DFT results

DFT (r2SCAN) run on Ti4CuAl3 intermetallic (R3m, no. 160), (11-20) facet, film thickness 5.7 Å (remark: doubtful: the cells may differ in a second way, such as a distortion that only some of them made, so their differences needn't come from the stated change) finished: DOS within ~0.2 eV of EF = 0.785 states/eV per atom
r2SCAN+rVV10 run on magnesium nickel silicide (MgNiSi) (Pnma, no. 62), (0 1 0) facet, film thickness 7.9 Å finished: calculated energy gap = 0.0 eV
hybrid DFT (HSE06) run on In2PSb (Ima2, no. 46), neutral missing In atom (next to 1 P and 3 Sb), 32 atoms per supercell (remark: doubtful) finished: calculated occupied-unoccupied gap = 0.000 eV
hybrid DFT (HSE06) run on Ta8Nb (I4/mmm), (110) surface, 13.9 Å film finished: DOS within ~0.2 eV of EF = 1.037 states/eV per atom
DFT (r2SCAN) run on V4Pd intermetallic (Fmmm, no. 69), (1 0 0) facet, film thickness 6.1 Å (remark: doubtful) finished: DOS within ~0.2 eV of EF = 0.660 states/eV per atom, DOS spin polarization near EF = 9.32 %, largest local spin magnetic moment μ_spin = 1.928 Bohr magnetons
DFT (PBEsol) run on rubidium potassium calcium hydride (RbKCaH4) (I4mm, no. 107) finished: static k value = 13
DFT (PBEsol) run on potassium cadmium hydride (K3CdH5) (I4/mcm, no. 140) finished: stiffness matrix element C33 = 35.17 GPa, stiffness matrix element C44 = 15.49 GPa, maximum zone-centre phonon frequency ω_max of the modelled cell = 1472 1/cm, Poisson's ratio (Voigt–Reuss–Hill average) = 0.214, longitudinal sound velocity vl (polycrystalline) = 3.741 km s⁻¹, polycrystalline transverse sound velocity = 2.258 km s⁻¹
RS-DDH run on scandium indium gallium nitride (Sc2In3Ga3N8) (P3m1, no. 156), neutral missing In atom (site 3 of 3), 48 atoms per supercell finished: calculated maximum bandgap in the neighbourhood of the Fermi energy = 0.827 eV, calculated occupied-unoccupied gap = 0.827 eV, net magnetic moment of the simulation cell (spin only) = 3 Bohr magnetons, largest local spin magnetic moment μ_spin = 0.741 Bohr magnetons
OFR2 run on LaPtCu4 intermetallic (F-43m, no. 216), neutral missing Cu atom, supercell size: 24 atoms, reference: pure elements (remark: doubtful: it includes the strain energy of another functional's geometry) finished: E_form = 0.6 eV
DFT (PBEsol) run on yttrium nickel oxide (Y2Ni2O7) (Fd-3m, no. 227), neutral missing Y atom, supercell size: 44 atoms, reference: pure elements finished: E_form = 12.8 eV
DFT (LDA) run on Rh3Co7 intermetallic (Amm2, no. 38), (0 1 0) facet, film thickness 12.8 Å finished: vacuum work function = 4.4 eV
r2SCAN+SOC run on CsTcCl6 (R-3m), neutral Tc vacancy, 32-atom cell, from the pure elements finished: E_form = 9.1 eV
DFT (PBEsol) run on bismuth aluminum fluoride (BiAlF6) (R-3, no. 148), neutral interstitial Kr atom, 32 atoms per supercell finished: calculated maximum bandgap in the neighbourhood of the Fermi energy = 5.589 eV, calculated occupied-unoccupied gap = 5.589 eV
DFT (PBEsol) run on potassium manganese hydride (K2MnH6) (Fm-3m, no. 225) finished: calculated energy gap = 2.4 eV
DFT (r2SCAN) run on molybdenum aluminum sulfide (Mo4AlS8) (I-4m2, no. 119) finished: lattice parameter along the a axis = 6.931 Å, lattice constant c = 9.749 Å, crystal density = 4.731 g cm⁻³, mean nearest-neighbour (NN) spacing = 2.305 Å, closest atom–atom distance = 2.271 Å
optB88-vdW run on RbLiTe (P4/nmm) (remark: doubtful) finished: reciprocal of the direction-averaged inverse hole effective mass = 0.708 m₀
hybrid DFT (HSE06) run on BaZn2O3 (Immm) finished: enthalpy of formation = -1.9 eV/atom
mBEEF run on Hf4RhCu intermetallic (P4/mmm, no. 123), neutral missing Hf atom (next to 4 Cu and 9 Hf), 24 atoms per supercell finished: DOS within ~0.4 eV of EF = 0.838 states/eV per atom
r2SCAN+D3(BJ)-ATM run on β-silver gallate, Cd replacing Ga, 1 of 8 replaced finished: substitutional energy = 3.9 eV
DFT (PBEsol) run on Zn3Cd2Se2Te3(0 1 0) surface (Cm, no. 8), film thickness 4.3 Å finished: surface energy = 0.3 J/m2
r2SCAN+rVV10 run on YbNiAl intermetallic (P-62m, no. 189), (10-10) facet, film thickness 17.1 Å finished: vacuum work function = 3.0 eV
EAM (force field) run on Fe3CoPt4Ni6 intermetallic (Pm, no. 6) finished: mixing energy relative to Co2Pt2Ni3 and Fe2Pt2Ni3 in the R-3m structure = -1.590 meV/atom
N12 run on Fe3Co3Pt2 (Fmmm) finished: net spin moment = 1.7 μ_B/atom
PET-OMat-S (machine-learned potential) run on yttrium nitride (Y3N2) (R-3m, no. 166), neutral N self-interstitial, 35-site supercell, μ_N at the N-rich limit finished: E_form = -2.9 eV
DFT (PBEsol) run on strontium magnesium fluoride (SrMg2F6) (P-31m, no. 162) finished: static k value = 6
DFT (r2SCAN) run on Y2Rh2Zn intermetallic (C2/c, no. 15), (0 1 0) facet, film thickness 8.0 Å finished: vacuum work function = 3.4 eV
PET-OMat-S (machine-learned potential) run on MnNi6Ga intermetallic (P4/mmm, no. 123), Cu replacing Ni (next to 4 Mn and 8 Ni), 1 of 24 replaced finished: substitutional energy = 0.2 eV
DFT (r2SCAN) run on A15 SnMo3, Cu replacing Mo, 1 of 24 replaced finished: lattice parameter along the a axis = 5.089 Å, average of the 14 shortest interatomic distances from the doping site = 2.956 Å, per-atom volume change ΔV/V0 = -0.260 %
hybrid DFT (HSE06) run on Ag2SbBS4 (Pmn2_1, no. 31), neutral S antisite on the Sb site, 32 atoms per supercell finished: calculated maximum bandgap in the neighbourhood of the Fermi energy = 1.741 eV, calculated occupied-unoccupied gap = 0.000 eV
PET-MAD-S 1.6 (machine-learned potential) run on CsSnBi (P63mc) finished: Hill shear modulus = 10.81 GPa, Young's modulus (Voigt–Reuss–Hill average) = 27.01 GPa, stiffness matrix element C11 = 31.07 GPa, stiffness matrix element C12 = 11.60 GPa, stiffness matrix element C13 = 11.40 GPa, stiffness matrix element C33 = 30.47 GPa
DFT (LDA) run on MoW2Se2Te4 (P-6m2, no. 187), neutral Se antisite on the Te site (site 1 of 2), 36 atoms per supercell finished: calculated maximum bandgap in the neighbourhood of the Fermi energy = 0.328 eV, calculated occupied-unoccupied gap = 0.328 eV
hybrid DFT (HSE06) run on cadmium mercury zinc sulfide (Cd3HgZnS5) (P1, no. 1), neutral Zn antisite on the Cd site (site 1 of 3), 30 atoms per supercell finished: calculated maximum bandgap in the neighbourhood of the Fermi energy = 1.785 eV, calculated occupied-unoccupied gap = 1.785 eV